* ZnIn2Se4 (I-4): r²SCAN+rVV10 density 5.41 g/cm³, energy above competing phases -19 meV/atom, cohesive energy 3.28 eV/atom [experimental value: density 5.44 g/cm³ (defect chalcopyrite)]
* AsSc₃Se₃ (I4₁32): r²SCAN+rVV10 volume 22.9 Å³ per atom
* Sc5S4Cl2 (P-3m1), spin-orbit: if heavy: linear response in r²SCAN electron-phonon coupling λ 0.92
* K₂O₃Sn₂ (R32): r²SCAN+rVV10 bulk modulus 36 GPa
* Cu2Ti2GeO8 (C2/m): r²SCAN+U (remark: without LO-TO splitting) top optical phonon 717 cm⁻¹
* AlCRe₂Y(1 1 1) slab (Cmcm): r2SCAN meta-GGA surface energy 2.12 J/m²
* SSe₅ (C2), temperature: 600, bands: hse06, carriers: holes, doping: 19: strained cells' levels (r²SCAN, without spin-orbit coupling) holes' deformation potential 2.1 eV
* As₂HLa₂P₃Si₂ (P2₁): r2SCAN meta-GGA lattice thermal conductivity along a at 300 K by the Boltzmann equation in r2SCAN 4.17 W/(m K), lattice thermal conductivity along b at 300 K by the Boltzmann equation in r2SCAN 6.29 W/(m K), lattice thermal conductivity along c at 300 K by the Boltzmann equation in r2SCAN 2.37 W/(m K), free path beyond which half of the heat is carried at 300 K by the Boltzmann equation in r2SCAN 35.6 nm, mean lattice thermal conductivity with one isotope of each element at 300 K by the Boltzmann equation in r2SCAN 4.29 W/(m K), share of the heat-carrying phonons' scattering that is by four-phonon collisions at 300 K by the Boltzmann equation in r2SCAN 4.6 %
* As₂Te₂W (R3m): r²SCAN+rVV10 density 7.64 g/cm³, energy above competing phases 23 meV/atom, cohesive energy 3.93 eV/atom
* Br₃CdITeZn₂ (C222₁): HSE06 hybrid DFT calculated band gap 2.72 eV
* O₇Sr₉ (P3̄m1): r²SCAN+rVV10 volume 20.5 Å³ per atom
* Rb4NaEr2(SeO3)F9 (R3m): HSE06 hybrid DFT (remark: 4f levels left out) calculated least direct gap 6.78 eV